formula & space group & method & result \\
\hline
Sr2PdCuAl4 & Amm2 & DFT (r2SCAN) & NN Cu–Al separation 2.49 angstrom; NN Pd–Al separation 2.56 angstrom; NN Sr–Pd separation 3.12 angstrom; NN Sr–Cu separation 3.14 angstrom \\
NaNpTiO5 & C2/c & DFT (r2SCAN) & NN Ti–O separation 1.80 angstrom; NN Np–O separation 2.08 angstrom; NN Na–O separation 2.33 angstrom \\
CdNiPuO₆ & C2/c & r²SCAN+U & NN Ni–O separation 1.88 angstrom; NN Pu–O separation 1.94 angstrom; NN Cd–O separation 2.26 angstrom \\
Tl₃Cu₂PdBr₈ & P3̄m1 & r²SCAN+rVV10 & NN Cu–Br separation 2.28 angstrom; NN Pd–Br separation 2.59 angstrom; NN Tl–Br separation 3.09 angstrom \\
Ni4Pd & Immm & DFT (r2SCAN) & Ni–Ni nearest-neighbor distance 2.41 angstrom; Pd–Pd nearest-neighbor distance 2.57 angstrom \\
TiMoCrMn & F4̄3m & DFT (r2SCAN) & NN Mo–Cr separation 2.59 angstrom; NN Ti–Cr separation 2.59 angstrom; NN Ti–Mn separation 2.59 angstrom \\
CoFeP₄O₁₂ & C2/c & r²SCAN+U & NN P–O separation 1.47 angstrom; NN Co–O separation 2.04 angstrom; NN Fe–O separation 2.04 angstrom \\
Zr₆CoAu₂ & P6̄2m & DFT (r2SCAN) & NN Zr–Co separation 2.54 angstrom; NN Zr–Au separation 2.94 angstrom \\
Sr₂AgSn & P4/mmm & DFT (r2SCAN) & NN Sr–Ag separation 3.44 angstrom; NN Sr–Sn separation 3.44 angstrom \\
BaAgScSe₃ & P2₁/m & r²SCAN+rVV10 & NN Ag–Se separation 2.61 angstrom; NN Sc–Se separation 2.69 angstrom; NN Ba–Se separation 3.22 angstrom \\
Ba₃YRu₂O₉ & P3̄m1 & DFT (r2SCAN) & NN Ru–O separation 1.93 angstrom; NN Y–O separation 2.21 angstrom; NN Ba–O separation 2.86 angstrom \\
Ag₂Sb₃Te₃Se₂ & I4/mmm & r²SCAN+rVV10 & NN Sb–Se separation 2.60 angstrom; NN Ag–Se separation 2.68 angstrom; NN Sb–Te separation 3.11 angstrom \\
Rb2PbCoF6 & C2/m & r²SCAN+U & NN Co–F separation 2.05 angstrom; NN Pb–F separation 2.41 angstrom; NN Rb–F separation 2.89 angstrom \\
PaI₂Br & Imm2 & r²SCAN+rVV10 & NN Pa–Br separation 2.92 angstrom; NN Pa–I separation 3.13 angstrom \\
TiCo₈ & I4/mmm & DFT (r2SCAN) & Co–Co nearest-neighbor distance 2.41 angstrom; NN Ti–Co separation 2.56 angstrom \\
Cs₂Pd₂NpS₄ & C2/m & r²SCAN+rVV10 & NN Pd–S separation 2.35 angstrom; NN Np–S separation 2.71 angstrom; NN Cs–S separation 3.50 angstrom \\
NaSrPuCl₆ & P3̄1c & r²SCAN+U & NN Pu–Cl separation 2.74 angstrom; NN Na–Cl separation 2.79 angstrom; NN Sr–Cl separation 2.92 angstrom \\
V₆PdAl & Pm3̄ & DFT (r2SCAN) & V–V nearest-neighbor distance 2.40 angstrom; NN V–Al separation 2.68 angstrom; NN V–Pd separation 2.68 angstrom \\
Zr₂MnGe₂ & C2/m & DFT (r2SCAN) & NN Mn–Ge separation 2.41 angstrom; NN Zr–Ge separation 2.76 angstrom \\
PuSnCl₅ & P2₁/m & r²SCAN+rVV10 & NN Pu–Cl separation 2.70 angstrom; NN Sn–Cl separation 2.72 angstrom \\
Tl₃WI₂Br₆ & P1̄ & r²SCAN+U+rVV10 & NN W–Br separation 2.53 angstrom; NN Tl–I separation 3.05 angstrom; NN Tl–Br separation 3.10 angstrom \\
TaV & Cmcm & DFT (r2SCAN) & V–V nearest-neighbor distance 2.54 angstrom; NN Ta–V separation 2.55 angstrom; Ta–Ta nearest-neighbor distance 2.95 angstrom \\
BaCaMgSn2 & I-4m2 & DFT (r2SCAN) & Sn–Sn nearest-neighbor distance 2.90 angstrom; NN Ca–Sn separation 3.09 angstrom; NN Mg–Sn separation 3.09 angstrom; NN Ba–Sn separation 3.86 angstrom \\
YCrBr₆ & C2 & r²SCAN+U+rVV10 & NN Cr–Br separation 2.52 angstrom; NN Y–Br separation 2.78 angstrom \\
Gd₂Fe₃Si₅ & P4/mnc & DFT (r2SCAN) & NN Fe–Si separation 2.32 angstrom; NN Gd–Si separation 2.78 angstrom \\
CaBi₂F₁₁ & Ibam & DFT (r2SCAN) & NN Bi–F separation 2.06 angstrom; NN Ca–F separation 2.36 angstrom \\
C₁₆H₁₂N₂O₈Zn & Fdd2 & r²SCAN+rVV10 & NN H–C separation 1.08 angstrom; NN C–O separation 1.23 angstrom; NN N–C separation 1.35 angstrom; C–C nearest-neighbor distance 1.38 angstrom; NN Zn–O separation 1.95 angstrom \\
AgMn2Se4 & P2/m & DFT (r2SCAN) & NN Mn–Se separation 2.53 angstrom; NN Ag–Se separation 2.75 angstrom \\
LaNi₂Ga₃ & P6/mmm & DFT (r2SCAN) & NN Ni–Ga separation 2.53 angstrom; NN La–Ni separation 3.07 angstrom \\
BiIrF8 & P21/m & r²SCAN+rVV10 & NN Ir–F separation 1.85 angstrom; NN Bi–F separation 2.19 angstrom \\
Ca₃Y₃Si₄ & Amm2 & DFT (r2SCAN) & Si–Si nearest-neighbor distance 2.39 angstrom; NN Ca–Si separation 3.03 angstrom; NN Y–Si separation 3.07 angstrom \\
VWMo₂ & P4/mmm & DFT (r2SCAN) & NN V–Mo separation 2.68 angstrom; NN W–Mo separation 2.71 angstrom \\